Calculated properties

We ran transition-state theory on ωB97M-V//r²SCAN+rVV10 on the reaction N-Hf(NH2)(NEtMe)2* + NH3 → N-Hf(NH2)2(NEtMe)* + HNEtMe (co-reactant's ligand exchange; following N-H* + Hf(NEtMe)4 → N-Hf(NEtMe)3* + HNEtMe and then N-Hf(NEtMe)3* + NH3 → N-Hf(NH2)(NEtMe)2* + HNEtMe; the grafted Hf is bonded to one NH and one NH2 of the surface) on β-Si3N4(0001) substrate with reactive-site densities of 6.0 NH2/nm² and 6.0 NH/nm² (1.50 nm² slab cell) (remark: r2SCAN+rVV10 missed its lab check on barriers; the products lie above the transition state) and found that its log10 of the rate of crossing the barrier in s⁻¹ (from the gas at 1 Torr, per free site, 100 °C) is -3.5, its log10 of the rate of crossing the barrier in s⁻¹ (from the gas at 1 Torr, per free site, 200 °C) is -2.4, its log10 of the rate of crossing the barrier in s⁻¹ (from the gas at 1 Torr, per free site, 300 °C) is -1.6, its log10 of the rate of crossing the barrier in s⁻¹ (from the gas at 1 Torr, per free site, 400 °C) is -1.0, its log10 of the rate constant of crossing the barrier in s⁻¹ (from the adsorbed state, 100 °C) is 0.4 and its log10 of the rate constant of crossing the barrier in s⁻¹ (from the adsorbed state, 200 °C) is 2.9.
When the breaking of the Si-N bond in a cluster model of SiCN, Si(NH2)3-NHCH3, on reaction with F⁻ in the aqueous phase (microsolvated by 3 extra waters, 1 mol/L etchant, associative route) is calculated with ωB97M-V/C-PCM//B3LYP-D4 (remark: this method missed its lab check), the Gibbs energy of the reactant complex relative to the separated reactants (25 °C) is 33.0 kJ/mol, the Gibbs energy of the first transition state relative to the separated reactants (Si-F forms, 25 °C) is 75.4 kJ/mol, the Gibbs energy of the first intermediate relative to the separated reactants (adduct, 25 °C) is 56.3 kJ/mol, the Gibbs energy of the second intermediate relative to the separated reactants (adduct, 25 °C) is 40.6 kJ/mol, the Gibbs energy of the third transition state relative to the separated reactants (Si-N breaks, 25 °C) is 67.7 kJ/mol and the Gibbs energy of the product complex relative to the separated reactants (25 °C) is 10.3 kJ/mol.
We ran HSE06-D3(BJ)//r²SCAN+rVV10 on the reaction Ge2H6(g) → GeH3* + GeH3* (dissociative adsorption) at the two atoms of one dimer (bare Si and bare Si) on otherwise H-covered Si(001)-2×1, with one C atom in the nearest like top site that isn't bonded to the site (2.36 nm² cell) (remark: not checked against measurements; other bonds change too; the product isn't quite the equation's) and found that its reaction energy (from the separated reactants to the product) is -1.58 eV.
We ran ωB97M-V//ωB97X-D3(BJ) on CO elimination from gaseous MnI(CO)4⁺ yielding MnI(CO)3⁺ (remark: not checked against measurements; far from the other functionals; a ground state's spin is unsure) and found that its dissociation energy at 0 K is 0.38 eV.
When a defect pair of interstitial F and interstitial H in monoclinic zirconium oxide (charge -1, spin 1/2, about C1 symmetry, nucleus: Zr with 7 O at 2.08 to 2.27 Å, 3.24 Å from the atom with the most spin) is calculated with r²SCAN on HSE06 geometries (remark: this charge is never the stable one), the net spin on the atom (in its Voronoi cell) is 0.136 electrons.
When the reaction cyclo[CH(SiH2)CHCHCHCH]* → (Cp)* + SiH2* on Sc/Si-terminated ScSi(010) (axes c < a < b) is calculated with rev-vdW-DF2, the Si-C distance in the transition state (breaking bond) is 2.52 Å, the magnitude of the transition state's imaginary frequency (rigid slab) is 180 cm-1, the net Bader charge on the adsorbate in the transition state is -1.00 e and the zero-point correction to the forward barrier is -0.03 eV.
When crystalline Al2Br6 (molecular solid, P21/c, 2 f.u. per primitive cell) is calculated with r²SCAN-D4//rev-vdW-DF2 (remark: the same calculation in rev-vdW-DF2 missed its lab check on differences between like compounds; melting and decomposition are ignored; a very soft mode may overstate the entropy and pressure), the log10 of the vapor pressure in Pa (25 °C) is 2.3, the log10 of the vapor pressure in Pa (50 °C) is 3.3, the log10 of the vapor pressure in Pa (100 °C) is 4.9, the log10 of the vapor pressure in Pa (150 °C) is 6.1 and the sublimation temperature at a vapor pressure of 1 Torr is 295 K.
When thermal ALD of CuAl2 on Al-terminated θ-CuAl2(001) from Cu(P(CH3)3)Cp, then Al(CH3)3 (doses: 10 Pa for 2 s then 100 Pa for 10 s, with 5 s purges) is calculated with a mean-field microkinetic model on optB88-vdW//rev-vdW-DF2 (worse than guessing on published processes) (remark: this model missed its lab check; the precursor already loosens a ligand as it lands; the model has no sink for the precursor's carbon, so any that stays limits growth; saturation is unsure, as dense layers rebuild the surface; no growth of CuAl2, with solid C favoured; that may be false, as this functional puts deposition too far uphill; not yet steady), the net Al growth per cycle (200 °C) is 0.00 atoms/nm² and the net Cu growth per cycle (200 °C) is 0.027 atoms/nm².
We ran PBEsol on HSE06 geometries on a defect pair of a Zn-on-Ga antisite defect and a Zn-on-Ga antisite defect in indium gallium zinc oxide (InGaZnO4) (P2/m, no. 10) (Ga and Zn ordered in rows, charge +1, spin 3/2, about Cs symmetry, nucleus: Ga with 5 O at 1.84 to 2.15 Å, 3.97 Å from the atom with the most spin, mean of 2 alike) (remark: a mean over unlike nuclei or directions; the isotropic part lacks core polarization) and found that its isotropic ⁶⁹Ga hyperfine coupling a is -13.4 MHz and its axial ⁶⁹Ga hyperfine coupling b (A∥ = a + 2b) is -0.05 MHz.
We ran HSE06 on r²SCAN geometries on a Ga atom (neighbours O at 1.83, 1.88, 2.03 and 2.14 Å; nearest metal In at 3.02 Å; 1.83 Å from the defect) at an O vacancy (charge +1; the missing O was bonded to 2 In and 1 Ga; nearest metals Ga at 1.8 Å, In at 2.0 Å, In at 2.9 Å, In at 3.3 Å and Zn at 3.3 Å) in a-In–Ga–Zn–O with cation ratio In:Ga:Zn = 3:1:1 (remark: a learned potential made the glass; this form is never the stable one in HSE06) and found that its net s spin on the atom (in its PAW sphere) is 0.054 electrons, its net p spin on the atom (in its PAW sphere) is 0.054 electrons and its net d spin on the atom (in its PAW sphere) is 0.007 electrons.
We ran rev-vdW-DF2//r²SCAN+rVV10 on the etch step (*Ge)2(*GeH)GeH + F(g) → (*Ge)2(*GeH)Ge• + HF(g) (F• taking H) on Ge(100)-(2×1), with one H on each dimer atom (1.28 nm² cell) (remark: not checked against measurements) and found that its reaction energy (from the separated reactants to the separated products) is -3.13 eV, its reaction energy (from the separated reactants to the adsorbed products, before desorption) is -3.28 eV and its desorption energy of the gaseous product is 0.16 eV.
When a Zn atom (bonded to 5 O; 3.56 Å from the defect) at an O vacancy holding one H (charge -1; as H on metal; the missing O was bonded to 4 Zn; nearest metals Zn at 1.8 Å, Zn at 1.9 Å, Zn at 2.4 Å, Zn at 2.6 Å and Zn at 3.2 Å) in amorphous oxide of In and Zn in the atomic ratio 1:5 is calculated with LAK on r²SCAN geometries (remark: such values missed their lab check; a learned potential made the glass; it may ionize in a larger cell; metals trap two of the electrons, and in HSE06 such forms are almost never as stable as charge +1), the quadrupole coupling C_Q of ⁶⁷Zn is 20.0 MHz.
We ran ωB97M-V/SMD//B3LYP-D4 on the aqueous cleavage of the Ge-Ge bond of GeH(SiH3)2-GeH3 (a cluster model of SiGe) by water (3 further explicit waters, in pure water, direct path with no adduct) (remark: this method missed its lab check; ωB97M-V's barriers for Ge and SiGe are far above those from measured etch rates) and found that its gas-phase electronic part of the Gibbs energy barrier at 25 °C is 169.1 kJ/mol, its continuum solvation part of the Gibbs energy barrier at 25 °C is -25.2 kJ/mol, its zero-point part of the Gibbs energy barrier at 25 °C is 0.4 kJ/mol, its thermal enthalpy part of the Gibbs energy barrier at 25 °C is 1.1 kJ/mol and its entropic (-TΔS) part of the Gibbs energy barrier at 25 °C is 42.1 kJ/mol.
When the reaction AlCpI2* → AlI2* + (Cp)* on Al-terminated γ-TiAl(110) is calculated with rev-vdW-DF2 (remark: this method missed its lab check; no saddle was found on the path), the energy of the proposed path's top above the adsorbed reactant is 0.73 eV and the energy of the proposed path's top relative to the gas-phase reactant is -1.19 eV.
We ran r²SCAN-D4//ωB97X-D3(BJ) on an intermediate in the gas-phase formation of MoO(CH3)Cl3 and Al(CH3)2Cl from MoOCl4 and Al(CH3)3 via ligand exchange (spin multiplicity 1, containing both the breaking and the forming bonds) (remark: not checked against measurements) and found that its enthalpy at 298 K relative to the separated reactants is -41.5 kJ/mol.
We ran transition-state theory on RPBE//r²SCAN+rVV10 on the reaction SiH2(g) + H* → SiH3* (insertion in a surface bond) at a surface Ga atom on hydrogen-covered GaN(0001) (H on 3 of every 4 surface atoms, 1.05 nm² slab cell) (remark: not checked against measurements) and found that its log10 of the rate constant of crossing the barrier in s⁻¹ (from the adsorbed state, 700 °C) is 10.3, its log10 of the rate constant of crossing the barrier in s⁻¹ (from the adsorbed state, 900 °C) is 10.7 and its log10 of the rate constant of crossing the barrier in s⁻¹ (from the adsorbed state, 1100 °C) is 11.0.
We ran DFT (r2SCAN) on Hf0.5Zr0.5O2 in the polar orthorhombic Pca2_1 structure doped with Sn at 6.25% of cation sites and containing uncompensated O vacancies at 1.56% of O sites (zero external stress, one special quasi-random Hf15Zr15Sn2O63 cell, domain-wall-free switching with interchange of the spacer and polar layers) (remark: the same calculation in r2SCAN+rVV10 missed its lab check; another path to the same state is lower; real films switch at far lower fields) and found that its intrinsic coercive field from the path's steepest slope (forward) is 10.7 MV/cm and its intrinsic coercive field from the path's steepest slope (backward) is 9.3 MV/cm.
We ran hybrid DFT (HSE06) on V_O in a-In-Ga-Zn-O (In:Ga:Zn = 4:2:3) (E_F at CBM, ½O2 as reference state, 168-atom structure no. 1) (remark: a learned potential made the glass; not checked against measurements) and found that its formation energy at the most stable site (charge 0) is 2.70 eV.
When AlTi2C (P63/mmc, no. 194) is calculated with DFT (r2SCAN), the lattice constant a is 3.055 Å, the lattice constant c is 13.717 Å and the formation energy (against diamond) is -0.83 eV/atom.
When adsorbed CH3CHNCH3 on Cu(111) is calculated with r²SCAN+rVV10//rev-vdW-DF2 (remark: the same calculation in rev-vdW-DF2 missed its lab check), the adsorption energy (negative if bound) is -0.95 eV and the formation energy (against CH4(g), NH3(g) and H2(g)) is 2.95 eV.
When the gas-phase reaction Ti(OMe)3(OiPr) → TiH(OMe)3 + Me2CO is calculated with ωB97M-V//PBE0-D3(BJ) (remark: not checked against measurements), the reaction enthalpy at 298 K is 190.6 kJ/mol, the Gibbs energy of reaction at 298 K and 1 bar is 140 kJ/mol, the Gibbs energy of reaction at 500 K and 1 bar is 103 kJ/mol and the Gibbs energy of reaction at 700 K and 1 bar is 67 kJ/mol.
When an isolated pair of neutral Se and Br atoms (lowest electronic state found, relative to the separate atoms) is calculated with scalar-relativistic r²SCAN (remark: not checked against measurements), the interaction energy (2.2 Å apart) is -2.575 eV.
When Ti(CH3)Cl2* dissociation to TiCl2* + CH3* on Si-terminated TiSi2 (C54) (111) is calculated with rev-vdW-DF2, the Ti-C distance in the transition state (breaking bond) is 3.11 Å, the magnitude of the transition state's imaginary frequency (rigid slab) is 59 cm-1, the net Bader charge on the adsorbate in the transition state is -0.37 e and the zero-point correction to the forward barrier is 0.00 eV.
We ran ωB97X-D3(BJ) on the gas-phase protolysis NiCp2 + HCOOH → Ni(HCOO)Cp + CpH and found that its Ni-C distance (reacting bond in the first reactant) is 2.19 Å, its Ni-C Mayer bond order (reacting bond in the first reactant) is 1.87, its Hirshfeld charge on the Ni in the first reactant is 0.23 e, its H-O distance (reacting bond in the second reactant) is 0.97 Å and its H-O Mayer bond order (reacting bond in the second reactant) is 0.95.